Q: What does DFT (PBE) give for orthorhombic CGe3 (Pmn2_1, orthorhombic)?
A: The aggregate shear-wave velocity V_S is 3.570 km/s and the elastic-constant Debye temperature T_D is 449.8 K.